We ran r²SCAN + harmonic transition-state theory on threefold-coordinated Si with back bonds to one Ge, one O and one Si near the interface of HfO$_2$/SiO$_2$ on Si-strained Si$_{0.75}$Ge$_{0.25}$(001) (0.6 Å into the Si0.75Ge0.25 from interface 1, the upper (001) face of Si0.75Ge0.25 against SiO2, total charge 0, reaction: Si-H → bare Si + H on a nearby anion) (remark: one path at one site in one model; the products have a lower arrangement; only H's modes are counted; no tunnelling; the same calculation in HSE06 missed its lab check) and found that its reverse-rate isotope ratio, H over D, at T = 125 °C is 1.3 and its reverse-rate isotope ratio, H over D, at T = 400 °C is 1.3.
When O vacancy near the amorphous SiO$_2$/amorphous InGaZnO$_4$ interface (6.4 Å into the amorphous InGaZnO4 from interface 1, total charge 0, reaction: the O vacancy + H2 → 2 H on its cations) is calculated with r²SCAN + harmonic transition-state theory (remark: one path at one site in one model; may include a change elsewhere in the stack; only H's modes are counted, with one too many at the saddle; no tunnelling; not checked against measurements), the reverse-rate isotope ratio, H over D, at T = 125 °C is 1.0 and the reverse-rate isotope ratio, H over D, at T = 400 °C is 1.0.
We ran r²SCAN + harmonic transition-state theory on a regular Si-Ge bond near the interface of SiO2 on Ge(001) (0.2 Å into the amorphous SiO2 from interface 2, total charge 0, reaction: Si-Ge + H2 → Si-H + H-Ge) (remark: one path at one site in one model; only H's modes are counted; no tunnelling; not checked against measurements) and found that its reverse-rate isotope ratio, H over D, at T = 125 °C is 2.5 and its reverse-rate isotope ratio, H over D, at T = 400 °C is 1.9.
When O vacancy near the amorphous HfO$_2$/amorphous InGaZnO$_4$ interface (5.6 Å into the amorphous HfO2 from interface 2, total charge +2, reaction: H in the O vacancy + H on a nearby anion → the vacancy + H2) is calculated with r²SCAN + harmonic transition-state theory (remark: one path at one site in one model; the H2 is bound to the site; an end point may not be fully relaxed; may include a change elsewhere in the stack; the path dips below its end; only H's modes are counted, with one too many at the saddle; no tunnelling; not checked against measurements), the reverse-rate isotope ratio, H over D, at T = 125 °C is 0.6 and the reverse-rate isotope ratio, H over D, at T = 400 °C is 0.8.
When the interface of SiO$_2$ on Si$_{0.5}$Ge$_{0.5}$(001) (strained to match Si) with a nearby Si dangling bond whose three back bonds go to Ge, O and Si (0.7 Å into the Si0.5Ge0.5 from interface 2, total charge +1, reaction: Si-H → bare Si + H in a nearby bond) is calculated with r²SCAN + harmonic transition-state theory (remark: one path at one site in one model; the products have a lower arrangement; only H's modes are counted; no tunnelling; the same calculation in HSE06 missed its lab check), the reverse-rate isotope ratio, H over D, at T = 125 °C is 1.6 and the reverse-rate isotope ratio, H over D, at T = 400 °C is 1.5.
We ran r²SCAN + harmonic transition-state theory on O vacancy near the amorphous Al$_2$O$_3$/amorphous InGa$_3$Zn$_2$O$_8$ interface (1.7 Å into the amorphous InGa3Zn2O8 from interface 2, total charge +1, reaction: H in the O vacancy → the vacancy + H on a nearby anion) (remark: one path at one site in one model; an end point may not be fully relaxed; the path dips below its end; only H's modes are counted; no tunnelling; not checked against measurements) and found that its reverse-rate isotope ratio, H over D, at T = 125 °C is 4.4 and its reverse-rate isotope ratio, H over D, at T = 400 °C is 2.5.
When three-coordinated Ge defect (2 × Ge, 1 × O neighbors) near the interface of Ge(001) with GeO$_2$ (0.9 Å into the Ge from interface 1, total charge 0, reaction: Ge-H + H2O → Ge-OH + H2) is calculated with r²SCAN + harmonic transition-state theory (remark: one path at one site in one model; an end point may not be fully relaxed; more than one step, with one saddle converged; the products have a lower arrangement; only H's modes are counted; no tunnelling; not checked against measurements), the reverse-rate isotope ratio, H over D, at T = 125 °C is 2.6 and the reverse-rate isotope ratio, H over D, at T = 400 °C is 2.2.
We ran r²SCAN + harmonic transition-state theory on O vacancy near the amorphous HfO$_2$/amorphous SiO$_2$ interface (5.5 Å into the amorphous HfO2 from interface 1, total charge +2, reaction: H in the O vacancy + H on a nearby anion → the vacancy + H2) (remark: one path at one site in one model; the products have a lower arrangement; only H's modes are counted; no tunnelling; not checked against measurements) and found that its reverse-rate isotope ratio, H over D, at T = 125 °C is 1.9 and its reverse-rate isotope ratio, H over D, at T = 400 °C is 1.8.
We ran r²SCAN + harmonic transition-state theory on a C dangling bond (backed by three Si, a C adatom over a second-layer C) near the interface of nitrided SiO2 on the polar faces of 4H-SiC (0.5 Å into the amorphous SiO2 from interface 1, the Si face, (0001), of 4H-SiC against nitrided SiO2, total charge +1, reaction: C-H + H on an anion → bare C + H2) (remark: one path at one site in one model; the bonds that change differ from those named; an end point may not be fully relaxed; more than one step, with one saddle converged; only H's modes are counted; no tunnelling; the same calculation in HSE06 missed its lab check) and found that its reverse-rate isotope ratio, H over D, at T = 125 °C is 1.8 and its reverse-rate isotope ratio, H over D, at T = 400 °C is 1.7.
When normal Si-Si bond near the interface between Si(001) and SiO$_2$ (0.2 Å into the amorphous SiO2 from interface 2, total charge +1, reaction: Si-H-Si → Si-Si + H on a nearby anion) is calculated with r²SCAN + harmonic transition-state theory (remark: one path at one site in one model; the products have a lower arrangement; only H's modes are counted; no tunnelling; not checked against measurements), the reverse-rate isotope ratio, H over D, at T = 125 °C is 5.1 and the reverse-rate isotope ratio, H over D, at T = 400 °C is 2.7.
When an N vacancy near the Si$_3$N$_4$/GaN interface, polar faces of GaN (3.4 Å into the amorphous Si3N4 from interface 1, the Ga face, (0001), of GaN against Si3N4, total charge +2, reaction: H in the N vacancy → the vacancy + H on a nearby anion) is calculated with r²SCAN + harmonic transition-state theory (remark: one path at one site in one model; only H's modes are counted; no tunnelling; not checked against measurements), the reverse-rate isotope ratio, H over D, at T = 125 °C is 5.3 and the reverse-rate isotope ratio, H over D, at T = 400 °C is 2.7.
When a Si dangling bond (backed by two Si and one O) near the interface of HfO2/SiO2 on Si(001) (0.5 Å into the Si from interface 4, the lower (001) face of Si against SiO2, total charge 0, reaction: Si-H + H′2 → Si-H′ + HH′) is calculated with r²SCAN + harmonic transition-state theory (remark: one path at one site in one model; only H's modes are counted; no tunnelling; the same calculation in HSE06 missed its lab check), the reverse-rate isotope ratio, H over D, at T = 125 °C is 2.2 and the reverse-rate isotope ratio, H over D, at T = 400 °C is 2.1.
We ran r²SCAN + harmonic transition-state theory on O vacancy near the amorphous HfO$_2$/amorphous In$_3$GaZn$_2$O$_8$ interface (0.5 Å into the amorphous In3GaZn2O8 from interface 1, total charge +2, reaction: H in the O vacancy + H on a nearby anion → the vacancy + H2) (remark: one path at one site in one model; only H's modes are counted, with one too many at the saddle; no tunnelling; not checked against measurements) and found that its reverse-rate isotope ratio, H over D, at T = 125 °C is 1.5 and its reverse-rate isotope ratio, H over D, at T = 400 °C is 1.4.
When host O atom near the interface of a-Al$_2$O$_3$ on a-In$_3$GaZn$_2$O$_8$ (4.2 Å into the amorphous In3GaZn2O8 from interface 2, total charge +1, reaction: O-H → H on another O, sought towards the channel's middle) is calculated with r²SCAN + harmonic transition-state theory (remark: one path at one site in one model; the products have a lower arrangement; only H's modes are counted; no tunnelling; not checked against measurements), the reverse-rate isotope ratio, H over D, at T = 125 °C is 3.5 and the reverse-rate isotope ratio, H over D, at T = 400 °C is 2.3.
When O vacancy near the amorphous Al$_2$O$_3$/amorphous InGaZn$_4$O$_7$ interface (5.2 Å into the amorphous Al2O3 from interface 1, total charge +2, reaction: H in the O vacancy + H on a nearby anion → the vacancy + H2) is calculated with r²SCAN + harmonic transition-state theory (remark: one path at one site in one model; an end point may not be fully relaxed; may include a change elsewhere in the stack; more than one step, with one saddle converged; the products have a lower arrangement; only H's modes are counted, with one too many at the saddle; no tunnelling; not checked against measurements), the reverse-rate isotope ratio, H over D, at T = 125 °C is 0.9 and the reverse-rate isotope ratio, H over D, at T = 400 °C is 1.0.
When the •Si≡Si3 defect near the HfO$_2$/Si(001) interface (0.6 Å into the Si from interface 1, the upper (001) face of Si against HfO2, total charge +1, reaction: among the atoms of Si-H + H on an anion, a step that breaks Si-H and O-H and forms Si-H and O-H) is calculated with r²SCAN + harmonic transition-state theory (remark: one path at one site in one model; a more direct path may be much lower; the end is hardly a minimum; the end differs between HSE06 and r2SCAN; only H's modes are counted; no tunnelling; the same calculation in HSE06 missed its lab check), the reverse-rate isotope ratio, H over D, at T = 125 °C is 1.5 and the reverse-rate isotope ratio, H over D, at T = 400 °C is 1.4.